Calculated properties

## KCsAsP2 (Fmmm)
HSE06 results
theoretical band-gap energy: 1.28 eV

## Al3ZnV12 (Pmmm)
r²SCAN results
theoretical band-gap energy: 0.00 eV

## C2H4N2O4 (P-1)
HSE06 results
theoretical band-gap energy: 5.64 eV

## Na3Y3IrO8 (R-3m)
HSE06 results
theoretical band-gap energy: 1.69 eV

## FeZnCa2Si4O12 (C2)
HSE06 results
theoretical band-gap energy: 3.54 eV

## Sr2Ba2Sb2O (I4/mmm)
HSE06 results
theoretical band-gap energy: 1.07 eV

## C14H9Cl3N2OS (P-1)
r2SCAN+rVV10 results
theoretical band-gap energy: 3.20 eV

## Ba2Ag2SbAs (P-6m2)
HSE06 results
theoretical band-gap energy: 0.45 eV

## Hg2IBr (I4mm)
HSE06 results
theoretical band-gap energy: 2.37 eV

## Fe3Sc (R-3m)
r²SCAN results
theoretical band-gap energy: 0.00 eV

## V3CaO6 (P4_2/nmc)
HSE06 results
theoretical band-gap energy: 0.00 eV

## Tc2Cs5N6 (C2/c)
HSE06 results
theoretical band-gap energy: 1.43 eV

## Ca2MgC3O9 (P31c)
GW (G0W0@r2SCAN) results
theoretical band-gap energy: 8.55 eV

## ZnN4H8Te (P2_1)
HSE06 results
theoretical band-gap energy: 4.07 eV

## RuGaLi4O6 (C2)
HSE06 results
theoretical band-gap energy: 2.80 eV

## NaKP3 (Fmmm)
HSE06 results
theoretical band-gap energy: 0.98 eV